Relaxed structures from a DFT study of one triplet O2 molecule in amorphous GeSe2

They can include metastable forms, forms that only their symmetry keeps from distorting, and reference structures, such as a clean host or a free molecule. Many lattices were held, and may come from another functional. Learned potentials proposed many of the starting structures, and made any amorphous part.

A cell of the film with one added O2 (34 Ge, 2 O and 68 Se atoms, net moment 2 μB), relaxed in r2SCAN+rVV10:
104
Lattice="14.4688 0.1733 -0.3084 0.1747 14.6776 0.3222 -0.3135 0.3205 15.156" pbc="T T T"
Ge 10.184 3.678 0.067
Ge 1.466 3.298 0.246
Se 0.678 5.561 0.347
Se 4.106 7.582 0.537
Se 11.573 9.053 0.607
Ge 2.444 9.258 0.613
Se 6.34 12.515 0.559
Ge 14.371 0.966 0.84
Se 12.212 4.695 0.839
Ge 4.791 14.409 0.946
Ge 6.82 2.931 1.236
Se 8.194 9.947 1.555
Se 0.3 13.078 1.605
Se 10.315 13.079 1.561
Se 12.268 1.485 1.885
Se 9.095 2.832 1.983
Se 6.052 5.104 1.953
Se 5.644 1.176 2.26
Se 1.543 2.092 2.285
Ge 10.139 8.718 2.485
Se 1.379 9.547 2.715
Ge 5.627 11.996 2.738
Se 9.401 6.52 2.827
Ge 11.567 5.544 2.949
Se 3.711 13.328 2.887
Se 5.257 9.645 3.038
Ge 9.109 11.698 3.061
Se 13.308 7.129 3.199
Ge 11.61 14.205 3.214
Ge 3.206 9.675 4.209
Ge 6.139 4.623 4.284
Se 7.342 12.591 4.327
Se 10.404 10.14 4.355
Se 9.905 0.275 4.551
Se 13.085 12.963 4.586
Se 11.532 3.961 4.729
Se 7.327 2.629 4.808
O 1.029 0.315 4.968
Se 3.971 4.012 5.115
O 0.354 1.288 5.294
Ge 13.3 7.58 5.544
Se 2.612 11.6 5.465
Se 7.051 6.443 5.643
Se 3.447 7.782 5.593
Se 14.306 9.725 5.56
Ge 5.314 2.294 6.044
Se 4.698 14.752 6.242
Ge 11.627 13.825 6.282
Ge 10.603 5.32 6.462
Se 11.112 7.617 6.45
Ge 1.562 8.293 6.947
Se 10.498 11.882 7.136
Se 8.306 5.224 7.155
Se 0.364 6.264 7.292
Se 12.503 0.604 7.433
Ge 3.149 11.362 7.764
Se 5.528 11.559 7.911
Ge 3.281 0.218 7.952
Ge 10.415 1.839 8.019
Se 2.152 2.314 7.982
Se 6.029 2.746 8.248
Se 11.762 4.118 8.239
Se 1.77 13.222 8.345
Se 3.837 5.84 8.94
Se 2.27 9.453 8.902
Se 12.843 9.312 9.025
Ge 3.938 3.464 9.078
Ge 9.792 12.343 9.348
Se 8.123 14.017 9.702
Se 8.861 10.24 9.898
Ge 6.019 12.849 9.85
Se 9.834 6.966 10.216
Se 10.948 1.312 10.382
Se 4.521 14.586 10.389
Ge 11.133 5.011 10.497
Se 11.716 12.943 10.61
Ge 11.948 7.923 10.728
Ge 12.866 10.897 10.781
Se 7.778 3.623 10.9
Ge 3.799 5.589 11.321
Se 13.164 5.959 11.271
Se 3.735 3.219 11.427
Se 0.583 11.545 11.522
Ge 10.004 3.078 11.554
Se 5.771 11.636 11.876
Ge 7.98 10.86 12.017
Se 2.105 6.988 12.183
Se 11.884 9.528 12.467
Se 5.638 6.444 12.602
Ge 7.177 4.675 12.941
Se 7.984 8.896 13.342
Se 9.348 12.248 13.442
Se 10.44 2.251 13.725
Se 14.153 2.36 13.88
Ge 0.546 11.349 13.87
Se 3.171 0.698 13.992
Se 8.95 5.816 14.035
Se 6.437 2.759 14.083
Se 3.309 4.101 14.548
Ge 2.462 6.327 14.476
Se 0.171 9.064 14.518
Se 13.325 12.993 14.481
Ge 9.336 10.272 14.703
Se 2.723 11.645 14.725

A cell of the film with one added O2 (34 Ge, 2 O and 68 Se atoms, net moment 2 μB), relaxed in r2SCAN+rVV10:
104
Lattice="14.4688 0.1733 -0.3084 0.1747 14.6776 0.3222 -0.3135 0.3205 15.156" pbc="T T T"
Ge 10.185 3.68 0.067
Ge 1.496 3.252 0.267
Se 0.714 5.515 0.41
Se 4.124 7.562 0.543
Se 11.593 9.082 0.601
Ge 2.456 9.231 0.606
Se 6.342 12.498 0.553
Ge 14.379 0.931 0.836
Se 12.196 4.716 0.857
Ge 4.797 14.392 0.94
Ge 6.824 2.913 1.231
Se 8.213 9.982 1.546
Se 0.276 13.042 1.593
Se 10.341 13.111 1.565
Se 12.283 1.502 1.869
Se 6.055 5.087 1.947
Se 9.097 2.825 1.979
Se 5.652 1.158 2.255
Se 1.591 2 2.28
Ge 10.154 8.752 2.475
Se 1.387 9.519 2.705
Ge 5.633 11.982 2.736
Se 9.373 6.57 2.8
Se 3.713 13.309 2.874
Ge 11.517 5.557 2.96
Se 5.275 9.63 3.054
Ge 9.124 11.732 3.055
Se 13.284 7.109 3.225
Ge 11.634 14.232 3.223
Ge 3.21 9.65 4.203
Ge 6.137 4.616 4.28
Se 10.424 10.173 4.347
Se 7.347 12.607 4.319
Se 9.929 0.278 4.569
Se 13.155 13.034 4.587
Se 11.392 3.969 4.731
Se 7.331 2.628 4.817
Se 3.97 4.008 5.113
O 0.112 1.539 5.225
O 0.11 2.76 5.338
Se 2.601 11.577 5.448
Se 7.032 6.456 5.622
Ge 13.271 7.578 5.564
Se 3.43 7.761 5.596
Se 14.287 9.718 5.553
Ge 5.31 2.289 6.042
Se 4.667 14.757 6.218
Ge 11.678 13.849 6.289
Ge 10.545 5.342 6.49
Se 11.078 7.633 6.457
Ge 1.543 8.289 6.944
Se 10.576 11.886 7.133
Se 8.248 5.269 7.19
Se 0.339 6.265 7.311
Se 12.529 0.629 7.455
Ge 3.134 11.36 7.748
Ge 3.271 0.211 7.942
Se 5.516 11.549 7.885
Ge 10.429 1.844 8.026
Se 2.148 2.306 8.005
Se 6.024 2.723 8.25
Se 11.749 4.141 8.236
Se 1.751 13.226 8.306
Se 2.255 9.457 8.894
Se 3.835 5.824 8.957
Se 12.849 9.31 9.022
Ge 3.94 3.447 9.092
Ge 9.822 12.352 9.33
Se 8.135 14.017 9.647
Ge 6.033 12.842 9.817
Se 8.893 10.249 9.882
Se 9.84 6.976 10.229
Se 10.967 1.32 10.387
Se 4.521 14.56 10.37
Ge 11.136 5.018 10.503
Se 11.734 12.953 10.61
Ge 11.959 7.928 10.732
Ge 12.881 10.902 10.771
Se 7.786 3.613 10.897
Ge 3.801 5.566 11.338
Se 13.169 5.961 11.277
Se 3.749 3.196 11.44
Se 0.605 11.531 11.514
Ge 10.013 3.082 11.558
Se 5.801 11.642 11.852
Ge 8.011 10.873 12.001
Se 2.101 6.949 12.212
Se 11.9 9.541 12.464
Se 5.641 6.428 12.613
Ge 7.18 4.66 12.94
Se 8.01 8.914 13.335
Se 9.367 12.27 13.429
Se 10.458 2.258 13.727
Se 14.167 2.343 13.886
Ge 0.558 11.319 13.86
Se 3.187 0.68 13.978
Se 8.945 5.812 14.033
Se 6.455 2.738 14.078
Ge 2.478 6.291 14.504
Se 0.186 9.033 14.508
Se 13.328 12.962 14.453
Se 3.331 4.064 14.558
Ge 9.356 10.297 14.695
Se 2.732 11.619 14.72

A cell of the film with one added O2 (34 Ge, 2 O and 68 Se atoms, net moment 2 μB), relaxed in r2SCAN+rVV10:
104
Lattice="14.4688 0.1733 -0.3084 0.1747 14.6776 0.3222 -0.3135 0.3205 15.156" pbc="T T T"
Ge 10.187 3.792 0.043
Ge 1.495 3.372 0.342
Se 0.743 5.643 0.482
Se 4.142 7.678 0.541
Se 6.351 12.62 0.545
Se 11.589 9.177 0.588
Ge 2.469 9.343 0.603
Se 12.207 4.828 0.813
Ge 14.37 1.045 0.874
Ge 4.798 14.509 0.935
Ge 6.834 3.022 1.214
Se 8.209 10.065 1.538
Se 10.329 13.206 1.55
Se 0.284 13.155 1.597
Se 12.244 1.597 1.838
Se 6.083 5.205 1.919
Se 9.108 2.928 1.958
Se 5.653 1.278 2.247
Se 1.547 2.119 2.367
Ge 10.162 8.848 2.471
Se 1.402 9.635 2.702
Ge 5.64 12.1 2.727
Se 9.408 6.657 2.811
Ge 11.565 5.665 2.93
Se 3.72 13.425 2.87
Se 5.283 9.749 3.037
Ge 9.119 11.822 3.039
Se 13.314 7.243 3.188
Ge 11.616 14.33 3.21
Ge 3.225 9.77 4.198
Ge 6.158 4.729 4.25
Se 10.424 10.277 4.338
Se 7.356 12.711 4.311
Se 9.923 0.372 4.567
Se 13.164 13.153 4.562
Se 11.518 4.08 4.707
Se 7.346 2.739 4.794
Se 3.986 4.122 5.066
Se 2.624 11.698 5.446
Ge 13.305 7.697 5.532
Se 14.314 9.84 5.541
Se 7.061 6.553 5.613
Se 3.461 7.885 5.594
Se 4.548 0.187 5.893
Ge 5.324 2.413 6.019
Ge 11.699 13.967 6.276
Ge 10.607 5.444 6.447
Se 11.113 7.74 6.428
Ge 1.569 8.41 6.934
Se 8.309 5.345 7.139
Se 10.616 11.999 7.137
Se 0.365 6.383 7.285
Se 12.567 0.77 7.407
Ge 3.157 11.474 7.747
Ge 3.295 0.33 7.918
Se 2.16 2.424 7.91
Se 5.537 11.664 7.881
Ge 10.457 1.98 7.97
Se 6.016 2.892 8.225
Se 11.791 4.256 8.219
Se 1.778 13.34 8.313
Se 2.272 9.572 8.889
Se 3.794 5.955 8.965
Se 12.867 9.416 9.021
Ge 3.912 3.578 9.054
Ge 9.844 12.474 9.326
Se 8.153 14.138 9.64
Ge 6.048 12.967 9.807
Se 8.905 10.372 9.872
Se 9.85 7.088 10.204
Se 10.918 1.423 10.343
Se 4.545 14.701 10.351
Ge 11.139 5.126 10.476
Se 11.761 13.072 10.606
Ge 11.966 8.034 10.727
O 0.316 0.81 10.791
O 0.04 2.004 10.815
Ge 12.894 11.011 10.768
Se 7.769 3.747 10.877
Ge 3.764 5.661 11.344
Se 13.166 6.06 11.277
Se 3.712 3.289 11.4
Ge 9.996 3.196 11.52
Se 0.622 11.628 11.511
Se 5.809 11.775 11.846
Ge 8.015 10.99 11.989
Se 2.073 7.039 12.244
Se 11.905 9.65 12.457
Se 5.605 6.521 12.619
Ge 7.166 4.769 12.93
Se 8 9.022 13.312
Se 9.376 12.37 13.427
Se 10.462 2.378 13.689
Se 14.177 2.474 13.94
Ge 0.573 11.441 13.859
Se 3.169 0.797 13.985
Se 8.926 5.926 14.026
Se 6.453 2.839 14.062
Se 13.356 13.107 14.434
Ge 2.492 6.386 14.533
Se 0.192 9.156 14.511
Se 3.316 4.146 14.575
Ge 9.349 10.391 14.684
Se 2.749 11.73 14.718

A cell of the film with one added O2 (34 Ge, 2 O and 68 Se atoms, net moment 2 μB), relaxed in r2SCAN+rVV10:
104
Lattice="14.4688 0.1733 -0.3084 0.1747 14.6776 0.3222 -0.3135 0.3205 15.156" pbc="T T T"
Ge 10.288 3.761 0
Se 11.559 9.046 0.488
Ge 2.471 9.057 0.574
Se 6.397 12.381 0.556
Ge 1.689 2.909 0.674
Se 12.32 4.778 0.743
Se 4.221 7.468 0.708
Ge 14.396 0.659 0.954
Ge 4.951 14.321 0.984
Ge 6.98 2.839 1.214
Se 1.156 5.161 1.251
Se 8.225 9.891 1.544
Se 10.242 13.138 1.517
Se 0.175 12.77 1.634
Se 12.254 1.416 1.693
Se 6.222 5.055 1.805
Se 9.257 2.877 1.945
Se 5.875 1.061 2.276
Ge 10.217 8.718 2.43
Se 1.628 1.495 2.59
Se 1.408 9.451 2.662
Se 9.471 6.526 2.791
Ge 5.685 11.894 2.752
Ge 11.65 5.585 2.863
Se 3.808 13.278 2.879
Ge 9.138 11.675 3.005
Se 5.317 9.562 3.086
Se 13.318 7.237 3.161
Ge 11.519 14.269 3.177
Ge 6.141 4.657 4.146
Ge 3.222 9.615 4.165
Se 10.543 10.187 4.253
Se 7.397 12.492 4.341
Se 9.867 0.386 4.527
Se 13.067 13.094 4.532
Se 11.645 4.023 4.662
Se 7.295 2.679 4.786
Se 3.925 4.066 4.846
Se 2.608 11.594 5.331
Se 7.021 6.496 5.507
Ge 13.283 7.673 5.51
Se 14.299 9.812 5.514
Se 3.403 7.75 5.585
Se 4.443 0.195 5.83
Ge 5.222 2.416 5.947
Ge 11.62 13.952 6.239
Ge 10.608 5.381 6.335
Se 11.079 7.683 6.374
Ge 1.54 8.373 6.915
Se 8.301 5.282 6.999
Se 10.505 12.002 7.091
Se 0.308 6.367 7.299
Se 12.519 0.727 7.369
Ge 3.169 11.466 7.622
Se 5.546 11.675 7.776
Ge 3.215 0.307 7.866
Ge 10.406 1.927 7.939
Se 2.072 2.387 7.985
Se 5.925 2.996 8.126
Se 11.707 4.215 8.165
Se 1.738 13.287 8.201
Se 2.345 9.586 8.801
Se 12.507 9.478 8.902
Ge 3.847 3.483 9.145
Se 3.545 5.828 9.312
Ge 9.768 12.463 9.296
Se 8.094 14.134 9.613
Ge 6.014 12.933 9.739
Se 8.816 10.364 9.839
Se 9.648 7.048 10.104
Se 10.953 1.412 10.296
O 0.91 7.682 10.306
Se 4.494 14.651 10.274
Ge 10.967 5.105 10.386
Ge 11.75 8.024 10.627
Se 11.655 13.054 10.614
Ge 12.748 10.977 10.727
Se 7.691 3.554 10.883
Se 12.956 6.065 11.21
O 0.38 8.385 11.167
Se 3.88 2.945 11.456
Ge 9.959 3.143 11.474
Se 0.506 11.519 11.49
Ge 3.678 5.298 11.651
Se 5.73 11.742 11.777
Ge 7.929 10.944 11.966
Se 11.828 9.574 12.419
Se 1.904 6.317 12.791
Se 5.537 6.277 12.806
Ge 7.181 4.599 12.951
Se 7.907 8.947 13.25
Se 9.292 12.283 13.435
Se 10.606 2.384 13.618
Ge 0.54 11.148 13.828
Se 3.324 0.636 14.032
Se 8.943 5.838 13.96
Se 6.654 2.611 14.078
Se -0.128 2.035 14.416
Se 13.341 12.83 14.398
Se 0.178 8.867 14.502
Ge 9.29 10.268 14.639
Se 2.738 11.426 14.64
Se 3.488 3.585 14.822
Ge 2.724 5.877 15

A cell of the film with one added O2 (34 Ge, 2 O and 68 Se atoms, net moment 2 μB), relaxed in r2SCAN+rVV10:
104
Lattice="14.2692 0.4928 0.2556 0.4714 14.204 0.0246 0.2429 0.0458 15.202" pbc="T T T"
Se 12.266 1.997 0.229
Ge 5.203 4.437 0.277
Se 3.03 5.333 0.402
Se 10.673 5.397 0.414
Se 6.79 6.166 0.367
Se 5.448 10.143 0.746
Ge 3.18 9.076 0.823
Se 1.711 11.314 0.864
Se 9.372 11.561 0.907
Ge 3.503 13.139 0.943
Se 1.55 0.8 1.483
Se 12.196 9.243 1.677
Ge 10.598 13.469 1.679
Ge 7.961 2.545 1.829
Se 8.852 7.975 2.222
Se 5.563 2.995 2.259
Ge 10.104 9.965 2.482
Se 0.522 6.455 2.636
Se 8.239 0.393 2.715
Ge 4.955 10.666 2.948
Se 12.579 13.32 3.034
Se 8.809 4.307 3.193
Se 4.34 12.95 3.194
Se 3.234 9.106 3.354
Se 5.325 6.808 3.505
Ge 13.092 8.387 3.697
Ge 6.522 4.714 3.89
Ge 7.257 8.177 3.954
Se 3.09 4.531 4.301
Se 6.795 10.434 4.459
Ge 0.942 5.361 4.715
Se 10.012 10.878 4.661
Ge 12.222 11.655 4.729
Se 14.098 10.233 4.777
Se 11.064 1.414 5.09
Se 11.409 7.431 5.082
Se 0.957 13.643 5.347
Se 13.519 4.283 5.508
Se 6.231 3.456 5.895
Se 8.194 7.176 5.932
Se 4.319 11.979 6.42
Se 10.233 3.138 6.489
Ge 3.932 3.902 6.459
Se 4.529 8.167 6.544
Ge 12.814 6.278 6.627
Se 0.679 6.843 6.551
Ge 13.106 14.536 6.608
Se 2.408 2.131 6.762
Se 12.125 12.394 6.985
Ge 2.112 12.477 7.094
Ge 6.733 8.257 7.439
Se 5.511 0.672 7.539
Se 1.452 10.261 7.633
Ge 3.837 10.062 7.765
Se 7.321 10.526 7.928
Se 9.48 14.024 8.262
Se 4.018 5.321 8.365
Ge 10.298 1.815 8.462
Ge 3.409 1.007 8.582
Se 11.54 6.057 8.608
Se 12.615 1.323 8.718
Ge 12.69 9.979 8.777
Se 0.485 3.825 9.025
Se 2.25 13.597 9.195
Ge 7.079 0.647 9.315
Se 6.933 7.385 9.634
Se 10.404 9.877 9.723
Ge 2.649 4.187 9.962
Se 7.355 2.87 10.146
Ge 6.587 9.73 10.062
Se 4.249 10.198 10.092
Ge 13.267 5.876 10.275
Se 13.367 11.835 10.328
Se 9.694 2.938 10.448
Se 14.096 8.132 10.521
Se 3.675 2.146 10.643
Se 6.368 13.211 10.567
Ge 11.308 11.32 11.289
Se 2.775 5.628 11.835
Se 12.35 4.644 12.064
Se 10.069 13.222 12.054
Se 7.62 10.122 12.175
Se 8.866 5.753 12.287
Ge 7.818 12.511 12.317
Se 1.659 9.551 12.455
O 5.656 7.398 12.719
Se 10.137 7.732 12.764
Ge 13.81 9.032 12.768
Se 0.987 13.539 12.971
O 4.736 8.09 13.149
Se 4.321 11.452 13.076
Se 0.889 2.987 13.446
Se 11.846 10.187 13.39
Ge 2.996 4.036 13.624
Se 5.174 2.992 13.67
Ge 11.872 6.354 13.653
Ge 2.062 11.54 13.69
Ge 4.743 13.778 13.762
Se 13.948 7.273 14.334
Se 7.154 13.423 14.361
Ge 8.831 5.034 14.538
Ge 0.554 0.964 14.708
Se 8.497 2.675 14.68
Se 11.737 14.356 14.842

A cell of the film with one added O2 (34 Ge, 2 O and 68 Se atoms, net moment 2 μB), relaxed in r2SCAN+rVV10:
104
Lattice="14.2692 0.4928 0.2556 0.4714 14.204 0.0246 0.2429 0.0458 15.202" pbc="T T T"
Ge 5.114 4.382 0.301
Se 6.652 6.159 0.296
Se 2.907 5.197 0.425
Se 10.578 5.365 0.412
Ge 3.302 9.051 0.824
Se 5.536 10.181 0.781
Se 1.762 11.23 0.866
Se 9.347 11.554 0.923
Ge 3.521 13.088 0.898
Se 1.514 0.715 1.394
O 13.668 4.548 1.425
Se 12.204 9.238 1.709
Ge 10.56 13.478 1.676
Ge 7.924 2.549 1.834
Se 8.838 7.987 2.244
Se 5.535 3.001 2.304
O 13.895 3.752 2.334
Ge 10.108 9.969 2.493
Se 8.195 0.392 2.708
Se 0.634 6.648 2.752
Ge 4.999 10.715 2.969
Se 12.552 13.384 3.016
Se 8.793 4.32 3.169
Se 4.352 12.993 3.16
Se 3.289 9.135 3.361
Se 5.321 6.849 3.53
Ge 13.13 8.506 3.765
Ge 6.518 4.742 3.902
Ge 7.257 8.212 3.981
Se 3.086 4.564 4.319
Se 6.817 10.473 4.5
Se 14.151 10.393 4.734
Se 10.029 10.91 4.663
Ge 12.222 11.74 4.733
Ge 0.977 5.464 4.789
Se 11.077 1.483 5.097
Se 11.461 7.588 5.195
Se 0.937 13.697 5.355
Se 13.529 4.395 5.528
Se 6.247 3.475 5.908
Se 8.196 7.205 5.954
Se 4.288 12.003 6.375
Se 10.239 3.195 6.504
Ge 3.952 3.923 6.463
Se 4.519 8.201 6.546
Ge 13.094 14.587 6.629
Se 2.426 2.153 6.747
Ge 12.842 6.359 6.697
Se 0.714 6.901 6.661
Se 12.109 12.447 6.998
Ge 2.098 12.514 7.087
Se 5.525 0.638 7.514
Ge 6.718 8.276 7.456
Se 1.443 10.3 7.632
Ge 3.829 10.103 7.756
Se 7.309 10.541 7.953
Se 9.478 14.061 8.25
Se 4.023 5.357 8.358
Ge 10.28 1.858 8.471
Ge 3.431 1.016 8.554
Se 11.549 6.045 8.649
Se 12.598 1.368 8.742
Ge 12.703 9.946 8.791
Se 0.517 3.805 9.071
Se 2.257 13.63 9.187
Ge 7.069 0.655 9.309
Se 6.887 7.399 9.652
Se 10.417 9.835 9.727
Ge 2.694 4.202 9.971
Ge 6.549 9.744 10.076
Se 4.217 10.25 10.089
Se 7.307 2.871 10.167
Ge 13.276 5.846 10.307
Se 13.383 11.799 10.339
Se 9.652 2.972 10.452
Se 14.112 8.095 10.55
Se 6.379 13.192 10.549
Se 3.764 2.164 10.6
Ge 11.32 11.28 11.294
Se 2.855 5.592 11.883
Se 10.072 13.187 12.017
Se 12.302 4.606 12.065
Se 7.595 10.099 12.185
Se 8.812 5.768 12.279
Ge 7.822 12.489 12.305
Se 1.678 9.423 12.504
Se 10.116 7.72 12.773
Ge 13.802 8.964 12.802
Se 0.925 13.374 12.937
Se 4.345 11.338 13.089
Se 0.883 2.855 13.308
Se 11.854 10.157 13.404
Ge 2.952 3.929 13.619
Se 5.12 2.878 13.738
Ge 11.818 6.305 13.663
Ge 2.08 11.436 13.691
Ge 4.742 13.695 13.704
Se 7.152 13.418 14.337
Se 13.902 7.195 14.356
Ge 8.735 5.032 14.525
Ge 0.522 0.859 14.613
Se 8.426 2.668 14.679
Se 11.664 14.303 14.8
Se 12.474 1.982 15.299

A cell of the film with one added O2 (34 Ge, 2 O and 68 Se atoms, net moment 2 μB), relaxed in r2SCAN+rVV10:
104
Lattice="14.2692 0.4928 0.2556 0.4714 14.204 0.0246 0.2429 0.0458 15.202" pbc="T T T"
Se 12.301 1.98 0.247
Ge 5.185 4.429 0.262
Se 6.734 6.191 0.285
Se 3.009 5.31 0.425
Se 10.65 5.411 0.39
Ge 3.184 9.065 0.802
Se 5.447 10.139 0.754
Se 1.703 11.3 0.854
Se 9.384 11.535 0.884
Ge 3.516 13.108 0.934
Se 1.601 0.807 1.459
Ge 10.621 13.455 1.606
Ge 7.982 2.572 1.748
Se 12.218 9.224 1.675
Se 5.583 2.98 2.224
Se 8.844 7.956 2.194
Ge 10.116 9.933 2.455
Se 8.235 0.396 2.554
Se 0.528 6.47 2.665
Ge 4.938 10.636 2.958
Se 12.559 13.347 3.026
Se 8.815 4.307 3.156
Se 4.312 12.918 3.197
Se 3.218 9.068 3.334
Se 5.332 6.762 3.505
Ge 13.107 8.416 3.719
Ge 6.528 4.673 3.874
Ge 7.259 8.139 3.938
Se 3.079 4.501 4.312
Se 6.786 10.384 4.457
Se 10.014 10.83 4.635
Ge 0.948 5.371 4.74
Ge 12.198 11.674 4.713
Se 14.106 10.29 4.761
Se 11.022 1.426 5.12
Se 11.424 7.487 5.123
O 7.131 13.355 5.187
Se 0.918 13.645 5.36
Se 13.513 4.31 5.54
O 8.309 13.444 5.529
Se 6.232 3.402 5.873
Se 8.191 7.159 5.931
Se 4.322 12.017 6.438
Se 10.204 3.149 6.524
Ge 3.941 3.865 6.462
Se 4.509 8.176 6.538
Se 0.697 6.865 6.568
Ge 13.07 14.543 6.631
Ge 12.822 6.312 6.652
Se 2.405 2.108 6.78
Se 12.05 12.407 6.975
Ge 2.104 12.491 7.098
Ge 6.719 8.254 7.421
Se 5.506 0.735 7.637
Se 1.456 10.269 7.622
Ge 3.84 10.079 7.757
Se 7.317 10.522 7.914
Se 4.085 5.273 8.371
Se 9.497 14.053 8.419
Ge 10.296 1.858 8.52
Ge 3.38 1.02 8.635
Se 11.546 6.07 8.627
Se 12.614 1.348 8.733
Ge 12.684 10.036 8.745
Se 0.514 3.861 9.04
Se 2.228 13.592 9.213
Ge 7.074 0.687 9.418
Se 6.927 7.382 9.618
Se 10.407 9.913 9.723
Ge 2.675 4.217 9.989
Ge 6.583 9.724 10.052
Se 4.248 10.201 10.086
Se 7.358 2.92 10.218
Ge 13.282 5.902 10.281
Se 13.373 11.869 10.314
Se 9.698 3.014 10.492
Se 14.114 8.151 10.51
Se 6.373 13.203 10.607
Se 3.622 2.15 10.7
Ge 11.33 11.334 11.298
Se 2.85 5.66 11.86
Se 12.345 4.667 12.058
Se 10.066 13.193 12.131
Se 7.598 10.08 12.18
Se 8.871 5.854 12.252
Se 1.68 9.549 12.434
Ge 7.815 12.471 12.351
Se 10.182 7.8 12.77
Ge 13.839 9.023 12.761
Se 1.04 13.549 12.953
Se 4.337 11.407 13.085
Se 11.9 10.211 13.396
Se 0.867 3.003 13.452
Ge 2.98 4.035 13.631
Se 5.14 2.961 13.679
Ge 11.881 6.375 13.651
Ge 2.076 11.529 13.685
Ge 4.753 13.742 13.75
Se 13.972 7.264 14.326
Se 7.155 13.397 14.387
Ge 8.812 5.086 14.485
Se 8.493 2.724 14.599
Ge 0.585 0.962 14.698
Se 11.776 14.363 14.785

A cell of the film with one added O2 (34 Ge, 2 O and 68 Se atoms, net moment 2 μB), relaxed in r2SCAN+rVV10:
104
Lattice="14.2692 0.4928 0.2556 0.4714 14.204 0.0246 0.2429 0.0458 15.202" pbc="T T T"
Ge 5.21 4.367 0.224
Se 10.539 5.238 0.244
Se 6.751 6.132 0.159
Se 3.011 5.24 0.409
Se 12.391 1.928 0.545
Se 5.26 10.048 0.666
Se 2.001 1.053 0.793
Ge 2.789 9.092 0.888
Se 1.538 11.448 0.865
Se 9.443 11.559 0.912
Ge 3.294 13.1 1.138
Ge 8.27 2.634 1.661
Se 12.269 9.316 1.689
Ge 10.565 13.51 1.763
Se 5.751 2.975 2.173
Se 8.924 7.975 2.151
Ge 10.148 9.975 2.484
Se 0.569 6.495 2.62
Se 8.251 0.434 2.731
Ge 4.819 10.635 3.006
Se 12.558 13.34 3.117
Se 4.261 12.946 3.272
Se 8.894 4.454 3.432
Se 3.099 9.11 3.354
Se 5.458 6.699 3.49
Ge 13.111 8.393 3.69
Ge 6.621 4.623 3.847
Ge 7.343 8.104 3.898
Se 3.113 4.532 4.266
Se 6.784 10.401 4.283
Ge 0.975 5.368 4.694
Se 9.995 10.833 4.684
Ge 12.18 11.669 4.781
Se 11.417 7.323 4.946
Se 14.009 10.189 4.934
Se 11.006 1.464 5.249
Se 0.927 13.641 5.397
Se 13.555 4.292 5.508
Se 6.232 3.479 5.889
Se 8.276 7.274 5.945
Ge 3.936 3.907 6.432
Se 0.691 6.868 6.512
Se 4.564 8.185 6.483
Se 4.329 11.968 6.483
Ge 12.82 6.304 6.583
Se 2.393 2.145 6.742
Se 10.266 3.17 6.707
Ge 13.085 14.553 6.696
Se 12.101 12.398 7.039
Ge 2.107 12.486 7.126
Ge 6.763 8.328 7.399
Se 5.482 0.66 7.528
Se 1.43 10.261 7.643
Ge 3.799 10.021 7.748
Se 7.313 10.597 7.966
Se 4.027 5.342 8.329
Se 9.483 14.019 8.289
Ge 3.39 1.039 8.573
Se 11.551 6.191 8.572
Ge 10.342 1.778 8.654
Se 12.658 1.256 8.834
Ge 12.692 10.034 8.847
Se 0.479 3.899 9.008
Se 2.254 13.61 9.217
Ge 7.079 0.702 9.276
Se 6.979 7.397 9.57
Se 10.419 9.986 9.833
Ge 2.642 4.256 9.943
Se 7.372 2.947 9.995
Ge 6.553 9.708 10.049
Se 4.197 10.038 10.082
Ge 13.266 5.958 10.248
Se 13.433 11.879 10.399
Se 14.124 8.198 10.544
Se 3.635 2.194 10.619
Se 6.389 13.281 10.602
Se 9.611 2.674 10.716
Ge 11.392 11.376 11.411
Se 2.809 5.692 11.821
O 11.768 1.404 11.983
Se 12.266 4.731 11.976
O 13.015 1.73 12.064
Se 8.864 5.976 12.091
Se 7.533 10.101 12.198
Se 10.086 13.263 12.169
Ge 7.854 12.468 12.263
Se 1.772 9.424 12.713
Se 10.137 7.858 12.808
Ge 13.876 8.996 12.828
Se 4.054 11.973 12.752
Se 14.75 14.033 12.974
Se 0.801 3.095 13.295
Se 11.989 10.269 13.492
Se 5.155 2.984 13.568
Ge 2.975 4.029 13.567
Ge 11.814 6.369 13.621
Ge 1.779 11.669 13.575
Se 8.28 2.674 14.236
Ge 8.732 4.974 14.24
Ge 0.441 0.988 14.368
Se 13.907 7.211 14.366
Se 7.215 13.365 14.421
Ge 5.167 12.28 14.751
Se 11.651 14.534 14.95
